Calculated properties

crystal & space group & case & functional & remark & result \\
\hline
initial intermediate in the aqueous H$_3$PO$_4$-mediated hydrolysis of the Si-N linkage in Si(NH$_2$)F$_2$-NH$_2$ (a molecular model of silicon nitride) & - & 3 further explicit waters, etchant at 1 mol/L, associative path; at this point: adduct & ωB97M-V/SMD//B3LYP-D4 & - & Wiberg bond order (WBO) of the silicon–nitrogen bond to the leaving group 0.44; intrinsic atomic orbital partial charge on the central silicon atom 1.92 e; IAO charge on the leaving N -0.78 e; Wiberg bond order of the new Si–O bond 0.66 \\
amorphous In-Ga-Zn oxide (In:Ga:Zn = 4:1:1) & - & In atom (neighbours O at 2.09, 2.14, 2.23, 2.28 and 2.29 Å; H at 2.02 Å; nearest metal Zn at 3.14 Å; 2.02 Å from the defect) at an O vacancy holding one H (charge +1; as H on metal; the missing O was bonded to 3 In and 1 Ga; nearest metals In at 2.2 Å, In at 2.2 Å, In at 2.3 Å, Ga at 2.4 Å and In at 3.1 Å) & HSE06 on r2SCAN geometries & such values missed their lab check, which had only other elements; a learned potential made the glass & ¹¹⁵In C_Q 223 MHz; EFG tensor asymmetry 0.31 \\
clean Ge(001)-(2×1) under −3.0% biaxial strain & - & neutral As atom on Ge's site, 1.20 nm² surface cell & r2SCAN+rVV10 & this method missed its lab check & energy of the atom in the sixth layer relative to the ninth layer -0.17 eV \\
ZnInGaO4 & R3m & Hf on In's site & hybrid DFT (HSE06) & a further charge may be stable; this method missed its lab check & max. stable charge state q 1 e; minimum stable charge state 0.00 e \\
polar Pca2₁ ZrO$_2$ containing Er on 6.25% of cation sites together with compensating O-site vacancies on 1.56% of O sites & - & (111) film, +2% biaxial strain, one Zr$_{30}$Er$_2$O$_{63}$ SQS & r2SCAN+rVV10 & not checked against measurements & cell parameter a 5.319 angstrom; b-axis length 5.117 angstrom; unit-cell parameter c 5.142 angstrom \\
the gas-phase reaction GeH3(nPr) → GeH2 + C3H8 & - & - & ωB97M-V//PBE0-D3(BJ) & not checked against measurements & 298 K reaction enthalpy 125.6 kJ mol⁻¹; ΔG (298 K, 1 bar) 81 kJ mol⁻¹; ΔG (500 K, 1 bar) 51 kJ mol⁻¹; ΔG (700 K, 1 bar) 21 kJ mol⁻¹ \\
dysprosium oxide (Dy$_2$O$_3$) & Ia$\bar{3}$ & interstitial tantalum (Ta$_{i}$) & DFT (r2SCAN) & - & Bader charge of the Ta atom in charge state -1 0.58 e \\
gaseous Zn(SiMe3)2 & - & name: bis(trimethylsilyl)zinc & ωB97M-V//ωB97X-D3(BJ) & - & Si 3p weight in the excess-electron MO of the relaxed anion 22 %; Zn 4s weight in the excess-electron MO of the relaxed anion 21 %; Si 3s weight in the excess-electron MO of the relaxed anion 7 %; C 2p weight in the excess-electron MO of the relaxed anion 4 %; weight of the relaxed anion's excess-electron orbital outside the span of the occupied free-atom shells 41 %; RMS radius of the excess-electron orbital in the relaxed anion 2.6 angstrom \\